DFT results

GGA-PBEsol predicts that O_{C} (next to 6 V) in Nb5V3C3N5 in P3m1 (x_O = 11.1%) has a DOS within ~0.4 eV of EF of 0.440 states/eV per atom. r²SCAN predicts that TiCo7Al8 in I4/mmm (pair in the close arrangement) has a DOS within ~0.4 eV of EF of 0.565 states/eV per atom. r2SCAN+rVV10 predicts that Hf_{Y} in YScB4 in P6/mmm (on 1 of 9 sublattice sites) has a DOS within ~0.4 eV of EF of 0.279 states/eV per atom. r²SCAN predicts that a neutral O interstitial in TaMo4 in I4/mmm (25-atom cell) has a DOS within ~0.4 eV of EF of 0.490 states/eV per atom. GGA-PBEsol gives neutral Rh_{Mo} in MoRh2 in Cmcm (36-atom simulation cell) a DOS within ~0.4 eV of EF of 0.783 states/eV per atom. rev-vdW-DF2 predicts that Y2ZrPd9 in P4/mmm has a DOS within ~0.4 eV of EF of 0.448 states/eV per atom. LDA gives neutral Mg_{Sb} (5-fold site) in MgLa2Ni4Sb3 in P-4m2 (30-atom simulation cell) a DOS within ~0.4 eV of EF of 0.621 states/eV per atom. r2SCAN+SOC predicts that TiMo3 in Immm has a DOS within ~0.4 eV of EF of 0.668 states/eV per atom. GGA-PBEsol predicts that Pb_{Sc} in AlB2-type ScB2 (x_Pb = 6.25%) has a DOS within ~0.4 eV of EF of 0.284 states/eV per atom. rMS-RPBEl gives Cr_{Pd} (site 2 of 2) in D022 NbPd3 in I4/mmm (on 1 of 27 sublattice sites) a DOS within ~0.4 eV of EF of 0.512 states/eV per atom, a degree of spin polarisation around EF of -5.81 %, a net μ_spin per cell of 4.066 Bohr magnetons and a maximum local spin moment of 3.406 Bohr magnetons. HSE06 gives CaRuBN in P4/nmm a DOS within ~0.4 eV of EF of 0.387 states/eV per atom. r²SCAN gives neutral Au_{Zn} in Au2AgZn in P4/mmm (32-atom simulation cell) a DOS within ~0.4 eV of EF of 0.258 states/eV per atom.